DFT results

Calculations on a neutral Na-site vacancy (site 1 of 2) in BiNa₂NbO₆ (space group No. 146) (30-atom supercell, referenced to the pure elements) with PBEsol yield an energy of formation of 4.64 eV.
Calculations on a (110)-oriented film of MgRh (thickness ≈ 11 Å, Ni substituted for the outermost Rh) with PBEsol yield a ⟨dNN⟩ of 2.574 Å, a thickness d from the bottommost to the topmost atom of 8.903 Å and a distance from a substituted site to the nearest host atom in the film of 2.498 Å.
With PBE+D3(BJ), we obtain for the (112̄0) face of Cl₂LiNa (space group No. 166) (slab thickness = 9.4 Å) an E_vac − E_CBM of 1.79 eV.
Calculations on the (110) face of L10 NiPd (slab thickness = 5.7 Å) with MEAM (force field) yield a γ_surf of 1.72 J m-2.
With HSE06, we obtain for a 2D sheet of CrGeTe₃ (space group No. 148) (thickness of 2 layers) an E_vac − E_CBM of 4.41 eV.
With MACE-MPA-0 (machine-learned potential), we obtain for the (110) face of CaSrTe₂ (space group No. 123) (slab thickness = 12.9 Å) a γ_surf of 0.29 J m-2.
With PBE, we obtain for Ru₂TaTi (space group No. 225) a mean Fermi velocity ⟨vF⟩ of 3.388 10⁵ m/s.
Calculations on rhombohedral AlBiO₃ with LDA yield a computed largest eigenvalue gap in the neighborhood of the Fermi level of 2.810 eV and a computed energy gap between occupied and unoccupied states of 2.810 eV.
Calculations on the (110) face of CuNi₂Zn (space group No. 225) (slab thickness = 8.1 Å) with PBEsol yield an electron work function of 4.94 eV.
With PBEsol, we obtain for the (111) face of Ga₃Li (space group No. 221) (slab thickness = 7.0 Å) a γ_surf of 0.62 J m-2.
Calculations on the (110) face of BaHfZn₂ (space group No. 123) (slab thickness = 5.0 Å) with PBE yield a γ_surf of 0.68 J m-2.
Calculations on CdHg₂S₈Zn₅ (space group No. 6) with PBE+D3(BJ) yield a computed band gap Eg of 1.23 eV.
Calculations on hcp copper with PBEsol yield a density of states N(E) averaged over approximately EF ± 0.4 eV of 0.314 states/eV per atom.
With r2SCAN+rVV10, we obtain for CdHgS₂ (space group No. 156) a computed lowest direct band-gap energy E_dir of 0.567 eV.
With LDA (VWN), we obtain for the (100) face of B31 nickel monosilicide (slab thickness = 10.2 Å) a density of states N(E) averaged over approximately EF ± 0.2 eV of 0.433 states/eV per atom.
With optB88-vdW, we obtain for HfO₆Sr₂Zr (space group No. 87) a directional harmonic mean hole mass ⟨1/mh*⟩⁻¹ of 2.352 m₀.
Calculations on the (112̄0) face of Cd₂SSe (space group No. 156) (slab thickness = 6.3 Å) with AM05 yield a γ_surf of 0.33 J m-2.
Calculations on N substituting for S in zinc-blende CdS (space group F-43m) (1 in 16) with PBEsol (remark: doubtful) yield a ΔE_sub of 3.32 eV.
With HSE06, we obtain for the (100) face of PbCl2-type ytterbium dihydride (slab thickness = 11.3 Å) (remark: 4f levels left out) a VBM depth below vacuum of 6.09 eV.
Calculations on substitutional C on the N site (site 2 of 5) in AlN₅Sc₃Y (space group No. 44) (x_C = 10%) with HSE06 (remark: doubtful: a missing or small moment may come from starting with too little spin, or none) yield a computed largest eigenvalue gap in the neighborhood of the Fermi level of 0.327 eV, a computed energy gap between occupied and unoccupied states of 0.000 eV, a total spin moment per cell of 0.000 Bohr magnetons and a largest on-site spin moment of 0.000 Bohr magnetons.
Calculations on HfTiBr5Cl3 (space group P1) with PBE+D3(BJ) yield an average nearest-neighbor distance for bromine atoms of 2.473 Å.
With RPBE, we obtain for substitutional O on the N site (next to 2 Hf and 4 Ti) in HfN₆Ti₅ (space group No. 2) (substituted fraction x = 1/12) a density of states N(E) averaged over approximately EF ± 0.4 eV of 0.411 states/eV per atom.
With HSE06@PBE, we obtain for the (101̄1) face of lonsdaleite (carbon) (space group No. 194) (d_slab = 8.7 Å, hydrogen termination) a VBM depth below vacuum of 3.85 eV.
With PBEsol, we obtain for the (11-20) surface of BaAg2S2 (space group P-3m1) (8.6 Å film) a γ_surf of 0.48 J m-2.